{"compound": "NbSi2", "space_group": "P6222", "system": "neutral Si vacancy, removed Si referred to the pure element", "method": "r2SCAN meta-GGA", "remark": "not checked against measurements", "formation energy E_f [eV]": 2.42}